Simulation summary

According to GGA-PBEsol, Al₂Mg₂Sr (space group I4/mmm) has a density of states within about 0.2 eV of the Fermi energy of 0.484 states/eV per atom.
According to mBEEF, Cu₂Pt₃ (space group R3̄m) (remark: doubtful: the average over energy may be far from the value at the Fermi level itself, and can even change the other way) has a density of states within about 0.2 eV of the Fermi energy of 0.752 states/eV per atom.
At the SOGGA level, PtCuW₂ (space group P4/mmm) (remark: doubtful) shows a density of states within about 0.2 eV of the Fermi energy of 0.796 states/eV per atom and an avg. Fermi velocity v_F of 3.680 10⁵ m/s.
According to GGA-PBEsol, Si4GeSn3 (space group P2) has a density of states within about 0.2 eV of the Fermi energy of 0.040 states/eV per atom, a G_VRH of 38.30 GPa, a polycrystalline Young's modulus (Hill) of 96.01 GPa, a Poisson's ratio ν_H in the Hill approximation of 0.253, an empirical Vickers hardness estimate of 5.783 GPa and a v_L (polycrystal) of 5.111 km s⁻¹.
At the GGA-PBEsol level, AlMoB MAB phase (space group Cmcm) shows a density of states within about 0.2 eV of the Fermi energy of 0.236 states/eV per atom, a free-carrier plasma energy averaged over all directions of 3.139 eV and a ⟨ρλ⟩ (orientational average) of 23.81 10⁻¹⁶ Ω m².
According to HSE, ZrPdGe2 (space group P4/nmm) (remark: doubtful) has a density of states within about 0.2 eV of the Fermi energy of 0.376 states/eV per atom.
According to HSE, ZnRh₂Zr (space group Fm3̄m) has a density of states within about 0.2 eV of the Fermi energy of 0.135 states/eV per atom.
At the optB86b-vdW level, AlNi₂Y (space group P4/mmm) (in the unit cell of ScNi₂Al) shows a density of states within about 0.2 eV of the Fermi energy of 0.564 states/eV per atom and an avg. Fermi velocity v_F of 4.918 10⁵ m/s.
According to rev-vdW-DF2, CuNi₃Fe₂ (space group P4/mmm) has a density of states within about 0.2 eV of the Fermi energy of 0.754 states/eV per atom, a spin polarisation in the vicinity of the Fermi level of -36.68 % and a maximum spin magnetic moment on a single atom of 2.480 μ_B.
At the WC level, InRh₄HfMg₂ (space group P4/mmm) (remark: doubtful: the average over energy may be far from the value at the Fermi level itself, and can even change the other way) shows a density of states within about 0.2 eV of the Fermi energy of 0.215 states/eV per atom.
According to r2SCAN+SOC, C49 HfSi₂ has a density of states within about 0.2 eV of the Fermi energy of 0.236 states/eV per atom.
According to HSE, Zn₄Pt₃Rh (space group P4/mmm) (+4.5% [100]/[001] shear strain) has a density of states within about 0.2 eV of the Fermi energy of 0.136 states/eV per atom, a strain energy per atom of 9.824 meV/atom and a shearing stress (τ) of 4.898 GPa.
At the r²SCAN level, AuNbTi (space group P3̄m1) shows a density of states within about 0.2 eV of the Fermi energy of 0.633 states/eV per atom, a free-carrier plasma energy averaged over all directions of 2.506 eV, a Drude ħω_p (ab-plane component) of 2.450 eV, an unscreened plasma frequency along c of 2.616 eV, a ⟨ρλ⟩ (orientational average) of 22.27 10⁻¹⁶ Ω m² and an ab-plane ρ × λ of 20.66 10⁻¹⁶ Ω m².
At the HSEsol+SOC level, Ag₂Pd₄La (space group I4/mmm) shows a density of states within about 0.2 eV of the Fermi energy of 0.332 states/eV per atom.
According to r²SCAN, Pt₂HfLaGe₂ (space group P3̄m1) has a density of states within about 0.2 eV of the Fermi energy of 0.427 states/eV per atom, a free-carrier plasma energy averaged over all directions of 3.675 eV, a Drude ħω_p (ab-plane component) of 3.412 eV, an unscreened plasma frequency along c of 4.151 eV, a ⟨ρλ⟩ (orientational average) of 19.95 10⁻¹⁶ Ω m² and an ab-plane ρ × λ of 22.27 10⁻¹⁶ Ω m².
According to GGA-PBEsol, Fe₃Co₂ (space group C2/m) has a density of states within about 0.2 eV of the Fermi energy of 0.812 states/eV per atom, a spin polarisation in the vicinity of the Fermi level of -53.95 %, a G_VRH of 104.3 GPa, a polycrystalline Young's modulus (Hill) of 269.6 GPa, a maximum spin magnetic moment on a single atom of 2.578 μ_B and a Poisson's ratio ν_H in the Hill approximation of 0.293.